DFT results

AuPt3Ca2 in R-3m was studied in PBEsol, where its computed band gap Eg equals 0.00 eV. Ni2PdSc3 in P4/mmm was studied in r²SCAN, where its computed band gap Eg equals 0.00 eV. Within AM05, NbVRu in Cm is found to have a computed band gap Eg of 0.00 eV. Within HSE06, trigonal silver fulminate (AgNCO) in R-3 is found to have a computed band gap Eg of 4.22 eV. Within GW (G0W0@PBEsol), Sc2O2S in P-3m1 (-4.5% [0001] uniaxial strain) is found to have a computed band gap Eg of 4.19 eV. In2Hg2Sr in I4/mmm (same cell size and shape as SrHg2Al2) was studied in PBEsol+D3(BJ), where its computed band gap Eg equals 0.00 eV. Within HSE06, SnTiGe2O8 in Imm2 (same cell size and shape as HfSnGe2O8) is found to have a computed band gap Eg of 3.09 eV. Measurements on ZnSe (F-43m) at ambient pressure find a band gap of 2.8 eV (0 K). ZnSe (under 1 GPa pressure) was studied in N12-SX, where its computed band gap Eg equals 2.55 eV.